Calculated properties

At the rev-vdW-DF2 level, the reaction iPr-amd* → CH3CH(CH3)NCCH3* + CH3CH(CH3)N* on Al/Cu-terminated η2-CuAl(001) (axes b < c < a) (iPr-amd: N,N'-diisopropylacetamidinate) (remark: not checked against measurements) shows a reaction energy relative to isolated adsorbed species, without coadsorbate interactions of 0.15 eV.
According to r2SCAN, an indium interstitial defect (In$_{i}$) in Ti$_2$AlN (space group P6$_3$/mmc, No. 194) (remark: not checked against measurements; it pushes an atom of Al off its site) has a solution energy of In relative to bulk In of 2.52 eV.
At the HSE06 on r2SCAN+rVV10 geometries level, Pbca ZrO$_2$ with 3.12% Sr cation-site substitution, 1.56% compensating O-site vacancies and 3.12% uncompensated O-site vacancies (zero pressure, one Zr$_{31}$SrO$_{61}$ SQS) (remark: not checked against measurements) shows an E$_{HOMO}$ − E$_{HOMO}$(polar Pca2_1 phase), anion-aligned of 0.38 eV and a CBM position referenced to the CBM of the polar Pca21 phase, using anion alignment of 0.13 eV.
According to finite-field PBEsol, those unreacted O-H bonds that were held in place (3 per cell) around the step O-H* + Hf(NMe2)4 → O-Hf(NMe2)3* + HNMe2 on hydroxylated MgO(111), with 13.1 bridging OH per nm² (0.9 nm² cell) (remark: not checked against measurements; each bond is taken as a local mode) has a combined infrared band strength of their stretches prior to the step, for polarisation normal to the surface of 7 km/mol.
According to r2SCAN+rVV10, the reaction Si-N + CH3OH → Si-OCH3 + H-N of one molecule with one Si-N bond in non-crystalline SiOCN with 11 atom % H (represented by Si$_{40}$O$_{40}$N$_{18}$C$_{10}$H$_{14}$) (product end of the path, representative 1.74 Å Si–N bond, Si with 2 O and 2 N, departing N with 3 Si at 107° and 124° to the bond) (remark: the glass is a bond-switching model) has a Bader charge on the attacked Si atom of 3.21 e, a leaving N Bader charge of -1.99 e, a net atomic charge of the molecule's O from Bader analysis of -1.44 e and a partial charge (Bader) on the transferred H of 0.45 e.
According to transition-state theory on rev-vdW-DF2//r2SCAN+rVV10, the etch step (*N)2(*NH)Si(OCH3) + H2O(g) → (*N)2(*NH)Si(OH) + CH3OH(g) (H2O replacing OCH3) on (0001) surface of β-Si$_3$N$_4$ terminated by NH$_2$ (6.0 nm⁻²) and NH (6.0 nm⁻²) (periodic slab with a lateral area of 1.50 nm²) (remark: r2SCAN+rVV10 missed its lab check on barriers; a lower path may exist) has a log₁₀ of the barrier-crossing rate (s⁻¹ per free site) from the gas phase at 25 °C and 1 Torr of -29.7, a log₁₀ of the barrier-crossing rate (s⁻¹ per free site) from the gas phase at 250 °C and 1 Torr of -16.2, a log₁₀ of the barrier-crossing rate (s⁻¹ per free site) from the gas phase at 600 °C and 1 Torr of -9.0, a base-10 logarithm of the first-order rate constant in s⁻¹ for reaction of the adsorbed reactant at 25 °C of -26.3, a base-10 logarithm of the first-order rate constant in s⁻¹ for reaction of the adsorbed reactant at 250 °C of -9.9 and a base-10 logarithm of the first-order rate constant in s⁻¹ for reaction of the adsorbed reactant at 600 °C of -1.2.
At the PBEsol ΔSCF on HSE06 geometries level, an O atom (bonded to 2 Si at 1.62 to 1.68 Å with an angle of 124°; 2.6 Å from the defect's centre; 1.5 Å into the amorphous SiO2 from the interface) at an O vacancy (charge 0; 1.8 Å into the amorphous SiO2 from the interface) in a stack of SiO$_2$-capped Si$_{0.75}$Ge$_{0.25}$(001) pseudomorphically strained to silicon (remark: atoms' shifts narrowly missed their lab check; one small model of the interface; the alloy is an ordered stand-in) shows an O 1s binding energy shift with respect to the same atom without the defect of -0.31 eV, an initial-state O 1s binding energy shift relative to the same atom in the defect-free structure of -0.08 eV and a final-state component of the O 1s CLS vs. the same atom in the defect-free cell of -0.23 eV.
According to r2SCAN, the 78 O atoms in amorphous Ga-Zn oxide (Ga:Zn = 1:5) (defect-free, quenched sample 4) (remark: not checked against measurements; a learned potential made the glass) has an average initial-state O 1s binding energy shift of the 8 atoms bonded to 2 Ga and 1 Zn, relative to the average over all O atoms of 0.07 eV, an average initial-state O 1s binding energy shift of the 15 atoms bonded to 1 Ga and 2 Zn, relative to the average over all O atoms of -0.23 eV, an average initial-state O 1s binding energy shift of the 13 atoms bonded to 1 Ga and 3 Zn, relative to the average over all O atoms of 0.25 eV and a site-averaged O 1s binding energy shift ΔE$_B$ neglecting final-state effects for the 38 atoms with a first coordination shell of 4 Zn, relative to the overall O average of -0.01 eV.
At the r2SCAN+rVV10 level, the etch step (*Ge)2(*GeH)Ge(OH) + HBr(g) → (*Ge)2(*GeH)GeBr + H2O(g) (HBr replacing OH) on Ge(100)-2×1 with each dimer capped by one OH and one H and all OH aligned along one side of the row (Ge centre, initial d(Ge–O) = 1.80 Å, d(Ge–Ge) = 2.44, 2.45, 2.52 Å, breaking the bond initially 1.80 Å long, 1.28 nm² cell) (remark: this method missed its lab check on barriers; a higher saddle may lie on the way; a proton is already shared or passed in the adsorbed state; the saddle covers only a later part of the step) shows an activation energy from the adsorbed state of 0.18 eV.
At the r2SCAN molecular dynamics level, the recoil ejection of ZnF from the surface of rearranged form of amorphous InGaZnO4 with OH, then modified (added HF: 3.4 per nm²) (kick along the outward normal to the group ZnF as a whole with ligands that it shared with its neighbours, which has 3 Zn-O and 1 F-Zn bonds to the surface and whose Zn lies 1.29 Å below the highest atom, 1.16 nm² cell at 0 K, one trajectory after a recoil of 8.927 eV) (remark: may be off, as the trajectory didn't conserve energy well; a learned potential made the glass) shows an emission angle θ with respect to the surface normal as the ZnF(OH) comes clear of 28 °, a surface-parallel component of the ZnF(OH) translational energy at escape of 0.16 eV, a ro-vibrational KE of ZnF(OH) upon detachment from the surface of 1.33 eV, an instantaneous kinetic energy of the substrate atoms as the ZnF(OH) breaks clear of 1.51 eV and a largest substrate-atom displacement u$_{max}$ at the instant the emitted ZnF(OH) gets clear of 1.07 Å.
According to r2SCAN ΔSCF, a pair made of a silicon-for-lanthanum substitution and a strontium-for-lanthanum substitution (Si$_{La}$–Sr$_{La}$) in hexagonal La$_2$O$_3$ (space group P-3m1, No. 164) (charge -2, atom: Si with 3 O at 1.71 to 1.82 Å, part of the defect) (remark: such values missed their lab check; the frozen core may make Si's shifts 10 to 20% too large) has a Si 2p core-level binding energy shift relative to substitutional Si on the La site in charge state +1 of -1.78 eV, a Si 2p BE shift due to initial-state effects, relative to the Si-on-La defect at q = +1 of -1.19 eV and a core-hole screening contribution to the Si 2p binding-energy shift with respect to substitutional Si_La with charge +1 of -0.59 eV.
At the ωB97X-D3(BJ) level, the exchange reaction WO$_2$Cl$_2$(g) + Ga(CH$_3$)$_3$(g) → WO$_2$(CH$_3$)Cl(g) + Ga(CH$_3$)$_2$Cl(g) shows a S(TS) − S(reactants) at 298 K and 1 bar, singlet path, reactants at infinite separation of -200.9 J/(mol K) and a zero-point term in the enthalpy of activation for the singlet pathway, referenced to separated reactants of 7.3 kJ/mol.